## Rb2CdF4 in I4/mmm, tetragonal
GGA-PBEsol results
stiffness matrix element C13: 25.93 GPa
stiffness matrix element C33: 73.86 GPa
stiffness matrix element C44: 12.57 GPa
Hill-averaged Poisson ratio: 0.322
polycrystalline longitudinal elastic wave velocity v_l: 3.772 km s⁻¹
transverse acoustic velocity v_T in polycrystalline form: 1.932 km s⁻¹

## Ta2NbV2N5 in P3m1, trigonal, substitutional W impurity at the vanadium site (site 1 of 2), 1/8 substitution
r2SCAN+SOC results
density of states within about 0.4 eV of the Fermi energy: 0.107 states/eV per atom

## Hg2Mg2BeSe3Te2 in Cm, monoclinic
GGA-PBEsol results
V/N: 27.4 A^3/atom

## La3Pt2Zn4 in C2/m, monoclinic, neutral O interstitial defect, 27-atom simulation cell
N12 results
density of states within about 0.4 eV of the Fermi energy: 0.719 states/eV per atom

## BeP2 in P41212, (001) surface, 8.5 Å film
r2SCAN meta-GGA results
IP: 5.61 eV

## GeO2 in C2/m, (001) surface, 15.1 Å film
HISS results
theoretical smallest valence-to-conduction band gap at the same k-point: 5.769 eV
lab value: bulk GeO2 (rutile, P42/mnm): band gap 4.6 eV

## SrPt2GaGe in P4/nmm, tetragonal, neutral native Ga interstitial, 30-atom supercell, referenced to the pure elements
r2SCAN+SOC results
remark: doubtful: it includes the strain energy of another functional's geometry
energy of formation: 1.29 eV

## Ba2MgAu6Al in R-3m, (10-10) surface, 7.9 Å film
PET-OMat-S (machine-learned potential) results
surface energy σ: 0.57 J m-2

## LaY2Ni4Zn2 in C2/m, monoclinic, substitutional Gd impurity at the La site, 1/4 substitution
BEEF-vdW results
density of states within about 0.4 eV of the Fermi energy: 0.711 states/eV per atom
spin polarisation near the Fermi level: -2.10 %
total spin moment m_s of the cell: 7.179 μB
maximum atom-resolved spin moment: 6.794 μB

## ScSbO4 in C2/c, monoclinic
r2SCAN+rVV10 results
theoretical maximum gap around the Fermi energy: 3.270 eV
theoretical ε(lowest unoccupied) − ε(highest occupied): 3.270 eV

## ZrNi5Al4 in P4/mmm, tetragonal, neutral missing Ni atom (site 2 of 3), 40-atom supercell, referenced to the pure elements
TM results
remark: doubtful: it includes the strain energy of another functional's geometry
energy of formation: 1.82 eV

## Zr3NbN4 in R-3m, rhombohedral, (11-20)-oriented surface, film thickness 8.0 Å
HISS results
work function φ: 2.82 eV

## ScZrIrAg in F-43m, cubic, neutral missing Ag atom, 32-atom supercell, referenced to the pure elements
r2SCAN meta-GGA results
energy of formation: 0.12 eV

## ordered Sc0.5Ga0.25Al0.25N in Pm, monoclinic, neutral missing N atom (next to 1 Al, 2 Ga and 1 Sc), 32-atom supercell, referenced to the pure elements
r2SCAN meta-GGA results
energy of formation: 3.89 eV

## ScHfPd6 in P6_3/mmc, hexagonal
r2SCAN meta-GGA results
unit-cell edge length a: 5.622 Å
unit-cell parameter c: 9.208 Å

## TiSn2PtSe8 in P2/m, neutral Se-on-Sn antisite (site 2 of 2), 24-atom cell
r2SCAN+rVV10 results
density of states within about 0.4 eV of the Fermi energy: 0.155 states/eV per atom